DFT results

crystal & case & functional & remark & result \\
\hline
Mo_6 cluster on α-cristobalite SiO₂(101) functionalized with Cl at 4.9 per nm² & lowest-lying isomer found, unreacted with the support & rev-vdW-DF2 & the same calculation in r2SCAN+rVV10 missed its lab check; rests on an intact structure that is metastable against reacting with the surface & average adatom–adatom binding energy per atom of the cluster, isolated-adatom reference (positive = attractive) 3.52 eV; ΔE for detaching one adatom to infinite separation on the surface 4.98 eV; formation energy per atom relative to the bulk metal 3.01 eV; binding energy per atom relative to free atoms (positive = bound) 3.75 eV; reaction energy for dissociation into adsorbed fragments of 4 and 2 atoms 4.32 eV; reaction energy for dissociation into adsorbed fragments of 3 and 3 atoms 7.06 eV \\
amorphous InGaZnO₄ & Ga atom (bonded to 4 O; 2.35 Å from the defect) at interstitial H (charge +1; as a hydroxyl; nearest metals Ga at 2.4 Å, Zn at 2.5 Å, In at 2.7 Å, Ga at 2.8 Å and In at 3.1 Å) & r2SCAN & not checked against measurements; a learned potential made the glass; without the cell's charged background, about 0.2 eV higher per unit of positive charge; with the core hole its sign may differ & initial-state Ga 1s core-level binding energy shift relative to the Ga average in the defect-free film 0.05 eV; Ga 1s binding energy shift without final-state effects, relative to the same atom in the absence of the defect 0.31 eV \\